Task: estimate the HSE06 result for a neutral V_Rh center (12-fold site) in cubic Ce4Rh12Si (Im-3m) (34-atom supercell, referenced to the pure elements) (remark: doubtful: it includes the strain energy of another functional's geometry).
Answer: formation energy 1.80 eV

Task: estimate the HSE06+D3(BJ) result for a neutral Ti_Mo center in orthorhombic WTiMo2S8 (Imm2) (24-atom supercell, referenced to the pure elements) (remark: doubtful: it includes the strain energy of another functional's geometry).
Answer: formation energy -0.31 eV

Task: estimate the rev-vdW-DF2 result for a neutral V_O center (site 3 of 3) in monoclinic Mg2CdSn3O6 (Cm) (48-atom supercell, referenced to the pure elements) (remark: doubtful: it includes the strain energy of another functional's geometry).
Answer: formation energy 4.36 eV

Q: What does r²SCAN give for a neutral Si vacancy (site 1 of 8) in Zr2Ti5NiSi8 (Pm) (32-atom cell, from the pure elements)?
A: The formation energy is 1.65 eV.

Task: estimate the HSE06 result for a neutral Mo_Hf center (8-fold site) in trigonal Hf5Mo5Ge6 (P321) (32-atom supercell, referenced to the pure elements) (remark: doubtful: it includes the strain energy of another functional's geometry).
Answer: formation energy 1.09 eV

Task: estimate the PBEsol result for a neutral V_Ga center in rhombohedral GaAlSe3 (R3c) (30-atom supercell, referenced to the pure elements) (remark: doubtful).
Answer: formation energy 3.36 eV

Q: What does PBEsol give for a neutral P_S center in a sheet of Ag2CdP2S6 (33-atom supercell, referenced to the pure elements)?
A: The formation energy is 1.85 eV.

Q: What does HSE06 give for a neutral V_In center (site 2 of 4) in rhombohedral In4Ga3P2As5 (R3m) (42-atom supercell, referenced to the pure elements) (remark: doubtful: it includes the strain energy of another functional's geometry)?
A: The formation energy is 3.86 eV.

Q: What does PET-OMat-S (machine-learned potential) give for a neutral Nb_Hf center in tetragonal Hf2ZrNbN4 (P4/mmm) (32-atom supercell, referenced to the pure elements)?
A: The formation energy is 1.55 eV.

Q: What does BEEF-vdW give for a neutral V_Co center in monoclinic CoAgCu (C2/m) (36-atom supercell, referenced to the pure elements) (remark: doubtful: it includes the strain energy of another functional's geometry)?
A: The formation energy is 0.58 eV.

Q: What does LDA give for a neutral Si-on-Ru antisite in LiTaRuSi (F-43m) (32-atom cell, from the pure elements) (remark: doubtful: it includes the strain energy of another functional's geometry)?
A: The formation energy is 4.97 eV.

Q: What does PBEsol give for a neutral Ge_Si center (site 1 of 4) in monoclinic Ge2Si (Cm) (supercell of 72 atoms, under germanium-rich conditions)?
A: The formation energy is 0.06 eV.